Simulation summary

pseudomorphic Ni on Pt(100) by rev-vdW-DF2 (remark: the same calculation in r2SCAN+rVV10 missed its lab check on wetting; the program warned about an electronic state) -> binding energy per atom of the first monolayer against free atoms (positive if bound) 4.82 eV
pseudomorphic Pb on single-layer WSe₂ by DFT-PBEsol (remark: the same calculation in r2SCAN+rVV10 missed its lab check on wetting; the program warned about an electronic state) -> binding energy per atom of the first monolayer against free atoms (positive if bound) 2.82 eV
pseudomorphic V on Rh(100) by rev-vdW-DF2 (remark: the same calculation in r2SCAN+rVV10 missed its lab check on wetting; the program warned about an electronic state) -> binding energy per atom of the first monolayer against free atoms (positive if bound) 5.67 eV
fully strained (unrelaxed in-plane) epitaxial Pd layer on W(110) by r2SCAN+rVV10 (remark: this method missed its lab check on wetting) -> binding energy per atom of the first monolayer against free atoms (positive if bound) 5.33 eV, energy per atom to bury the first monolayer under the substrate's top layer 1.37 eV